1. WPt5 (P-62m), +3% uniaxial strain parallel to [1-100]: r²SCAN+SOC electronic density of states near the Fermi level (within about 0.2 eV) 0.978 states/eV per atom, strain-induced change in total energy 9.649 meV/atom, stress along the uniaxial loading direction (positive for tension) 6.186 GPa
2. AgZr3 (I4/mmm), on the lattice of MgZr3: r²SCAN electronic density of states near the Fermi level (within about 0.2 eV) 1.238 states/eV per atom, average band velocity magnitude at EF 2.544 10⁵ m/s, free-carrier plasma energy averaged over all directions 3.445 eV, Drude plasma frequency for light polarized in the basal plane 3.522 eV, unscreened plasma frequency along c 3.286 eV, ⟨ρλ⟩ (orientational average) 12.97 10⁻¹⁶ Ω m²
3. Li2CdSn (F-43m): GGA-PBEsol electronic density of states near the Fermi level (within about 0.2 eV) 0.106 states/eV per atom, free-carrier plasma energy averaged over all directions 1.830 eV, ⟨ρλ⟩ (orientational average) 89.37 10⁻¹⁶ Ω m²
4. AgCu2AsTe4 (I-42m), (001) plane strained biaxially by +1.6%, remaining dimensions unchanged: GGA-PBEsol electronic density of states near the Fermi level (within about 0.2 eV) 0.344 states/eV per atom, strain-induced change in total energy 5.240 meV/atom, half-trace of the in-plane stress tensor (compression negative) 1.827 GPa
5. YTi5Al4 (P4/mmm), with the lattice vectors of YSc5Al4: BEEF-vdW electronic density of states near the Fermi level (within about 0.2 eV) 1.401 states/eV per atom, DOS spin polarization near EF 17.24 %, largest on-site spin moment 0.927 Bohr magnetons
6. NbMoGe4 (C2/m): GAM electronic density of states near the Fermi level (within about 0.2 eV) 0.305 states/eV per atom
7. Au5Sn (R32): TASK electronic density of states near the Fermi level (within about 0.2 eV) 0.253 states/eV per atom
8. GeSiC (P3m1), under 3 GPa pressure: HSE12s electronic density of states near the Fermi level (within about 0.2 eV) 0.147 states/eV per atom
9. Cs2AuPbF6 (Fm-3m): AM05+U+SOC electronic density of states near the Fermi level (within about 0.2 eV) 0.220 states/eV per atom
10. HfZr2 (P6/mmm), biaxially strained by -1.5% in the (0001) plane: TM electronic density of states near the Fermi level (within about 0.2 eV) 0.706 states/eV per atom, average band velocity magnitude at EF 3.971 10⁵ m/s, strain-induced change in total energy 8.220 meV/atom, half-trace of the in-plane stress tensor (compression negative) -3.944 GPa
11. NiPtAl2 (Fm-3m): DFT-LDA electronic density of states near the Fermi level (within about 0.2 eV) 0.372 states/eV per atom, average band velocity magnitude at EF 8.222 10⁵ m/s
12. MgY2Co2 (Immm), at 1.5 GPa: r²SCAN electronic density of states near the Fermi level (within about 0.2 eV) 0.498 states/eV per atom
13. Sr4AgAs (P2/m): HSE06+D3(BJ) electronic density of states near the Fermi level (within about 0.2 eV) 0.406 states/eV per atom, G_Hill 7.53 GPa, polycrystalline Young's modulus (Hill) 20.05 GPa, νH 0.332, polycrystalline longitudinal sound velocity 2.851 km/s, transverse acoustic velocity vT in polycrystalline form 1.431 km/s
14. V3Ga (Pm-3n), with the lattice vectors of Nb3Ga: HISS electronic density of states near the Fermi level (within about 0.2 eV) 0.283 states/eV per atom, DOS spin polarization near EF 28.16 %, largest on-site spin moment 1.857 Bohr magnetons
15. YIr2Ga2 (I4/mmm): HSE electronic density of states near the Fermi level (within about 0.2 eV) 0.343 states/eV per atom
16. Ga2AlPSb2 (P3m1), -1% biaxial strain in the (10-10) plane: vdW-DF3-opt2 electronic density of states near the Fermi level (within about 0.2 eV) 0.047 states/eV per atom
17. TiPdGe (P-62m): optB88-vdW electronic density of states near the Fermi level (within about 0.2 eV) 0.472 states/eV per atom
18. TiAg2Ga (P63/mmc): HSE electronic density of states near the Fermi level (within about 0.2 eV) 0.436 states/eV per atom
19. PdPt3Zn4 (P4/mmm), with the lattice vectors of PdAu3Zn4: r²SCAN electronic density of states near the Fermi level (within about 0.2 eV) 0.443 states/eV per atom
20. HfZrZn (P63/mmc): WC electronic density of states near the Fermi level (within about 0.2 eV) 1.320 states/eV per atom
21. NbRu2Mo3 (Amm2): HSE electronic density of states near the Fermi level (within about 0.2 eV) 0.579 states/eV per atom
22. L21 TaNi2Ga, with the lattice vectors of HfNi2Ga: GGA-PBEsol electronic density of states near the Fermi level (within about 0.2 eV) 0.572 states/eV per atom, average band velocity magnitude at EF 3.595 10⁵ m/s, largest on-site spin moment 0.000 Bohr magnetons
23. SnGe2Pb2 (Imm2): r²SCAN+SOC electronic density of states near the Fermi level (within about 0.2 eV) 0.149 states/eV per atom
24. MgYCu2Si2 (P-3m1), with the lattice vectors of MgYPt2Si2: r²SCAN electronic density of states near the Fermi level (within about 0.2 eV) 0.341 states/eV per atom, free-carrier plasma energy averaged over all directions 4.790 eV, Drude plasma frequency for light polarized in the basal plane 4.468 eV, unscreened plasma frequency along c 5.377 eV, ⟨ρλ⟩ (orientational average) 14.87 10⁻¹⁶ Ω m², ρλ perpendicular to the c-axis 17.20 10⁻¹⁶ Ω m²